Computed values

crystal & symmetry & case & method & remark & surface formation energy [J m⁻²] \\
\hline
In5Bi3 & I4/mcm & (101) surface & r²SCAN+rVV10 & perhaps lowered by a distortion & 0.5 \\
MgCdTe2 & P-4m2 & (001) surface & DFT-r2SCAN & - & 0.4 \\